Computed values

Task: estimate the HSE06 hybrid DFT result for a neutral Bi vacancy in ScBi2S4Br (C2/m) (48-atom cell, from the pure elements).
Answer: E_f 4.34 eV

Task: estimate the r²SCAN+SOC result for the (10-10) surface of ZrNb2CN2 (P-3m1) (10.9 Å film).
Answer: work function φ 4.08 eV

Q: What does rMS-RPBEl give for Sc7In (Fm-3m)?
A: The density of states within about 0.4 eV of the Fermi energy is 1.439 states/eV per atom.

Q: What does HSE06@PBE give for a (100) slab of TeSe5 (C2, monoclinic) (10.5 Å thin film)?
A: The computed energy gap is 1.32 eV.

Q: What does DFT (PBEsol) give for Li6S2Se (I4/mmm)?
A: The a is 4.089 Å, the c lattice constant is 17.39 Å, the calculated density is 2.110 g/cm3, the mean distance to the closest neighbouring atom is 2.493 Å and the smallest interatomic separation is 2.485 Å.

Q: What does HSE06 hybrid DFT give for Au2NpSi2 (I4/mmm, tetragonal)?
A: The density of states within about 0.2 eV of the Fermi energy is 0.583 states/eV per atom, the spin polarization P close to the Fermi level is 70.44 % and the largest single-site spin moment (m_max) is 3.705 Bohr magnetons.

Q: What does TM give for a (110) slab of SnGeO4 (I41md, tetragonal) (9.2 Å thin film)?
A: The valence band maximum below the vacuum level is 8.01 eV.

Q: What does SCAN+rVV10 give for a (010) slab of Al4TaTi (Cmcm, orthorhombic) (12.2 Å thin film) (remark: doubtful)?
A: The density of states within about 0.2 eV of the Fermi energy is 0.394 states/eV per atom.

Q: What does DFT-LDA give for a (100) slab of BaS3 (Aea2, orthorhombic) (10.3 Å thin film) (remark: doubtful: it includes the strain energy of another functional's geometry)?
A: The surface energy is 0.36 J m⁻².

Q: What does r²SCAN+D4 give for ZnCa (Cmcm, orthorhombic)?
A: The density of states within about 0.4 eV of the Fermi energy is 0.717 states/eV per atom.

Q: What does vdW-DF give for the neutral V_Ba defect in CdBa2Se2F2 (P-4m2, tetragonal) (28-atom supercell, elemental reference states) (remark: doubtful: it includes the strain energy of another functional's geometry)?
A: The E_f is 7.61 eV.

Q: What does r²SCAN+SOC give for a (10-10) slab of InAu3Sc2 (P-3m1, trigonal) (8.2 Å thin film)?
A: The density of states within about 0.2 eV of the Fermi energy is 0.536 states/eV per atom.

Q: What does PET-MAD-S 1.6 (machine-learned potential) give for YSrSb (I4/mmm, tetragonal)?
A: The isotropic shear modulus μ (Hill approximation) is 25.64 GPa, the aggregate Young's modulus Y (VRH) is 63.44 GPa, the stiffness matrix element C11 is 66.37 GPa, the stiffness matrix element C12 is 23.96 GPa, the stiffness matrix element C13 is 23.99 GPa and the stiffness matrix element C33 is 88.13 GPa.

Task: estimate the r2SCAN meta-GGA result for the Sn_Ga defect in GaCu2LaGe (I4mm, tetragonal) (substitution level 1/5).
Answer: a 4.269 Å, c lattice constant 10.17 Å, average distance from the dopant site to its 5 nearest neighbors 2.649 Å and relative variation of the volume per atom 1.785 %

Task: estimate the DFT (PBEsol) result for SnMg3STe3 (Cm, monoclinic).
Answer: median energy of optical transitions 3.238 eV

Q: What does DFT (PBEsol) give for a (110) slab of Rb2TeO2F4 (C2/m, monoclinic) (20.7 Å thin film)?
A: The surface energy is 0.17 J m⁻².

Task: estimate the DFT (PBEsol) result for Ni4La4Ge2AsP (Imm2, orthorhombic).
Answer: density of states within about 0.4 eV of the Fermi energy 0.704 states/eV per atom and excess enthalpy over a mechanical mixture of P-6m2 La2Ni2GeAs and P-6m2 La2Ni2GeP -1.269 meV atom⁻¹

Q: What does r2SCAN meta-GGA give for the Cd_Ti defect in geikielite (TiMgO3) (Cd doping level: 25%)?
A: The total spin magnetic moment of the cell is 2 Bohr magnetons and the largest single-site spin moment (m_max) is 0.484 Bohr magnetons.

Task: estimate the DFT-LDA result for a (100) slab of MoTa3 (I4/mmm, tetragonal) (11.5 Å thin film).
Answer: density of states within about 0.2 eV of the Fermi energy 1.093 states/eV per atom

Task: estimate the DFT (PBEsol) result for the (100) surface of Rb2AgVSe4 (Fddd) (5.9 Å film).
Answer: surface energy 0.71 J m⁻²

Task: estimate the HSE06 hybrid DFT result for a (010) slab of Zn3CdS2Se2 (Cm, monoclinic) (5.9 Å thin film).
Answer: surface energy 0.41 J m⁻²

Task: estimate the r2SCAN meta-GGA result for a neutral Fe vacancy in Hf3FeCo2 (P-3m1) (36-atom cell, from the pure elements).
Answer: E_f 1.35 eV

Task: estimate the SevenNet-0 (machine-learned potential) result for PbNbTa7 (Imm2, orthorhombic).
Answer: bulk modulus B0 162 GPa

Task: estimate the HSE06 hybrid DFT result for a (010) slab of Al2In3PSb4 (Cm, monoclinic) (4.4 Å thin film).
Answer: computed energy gap 1.96 eV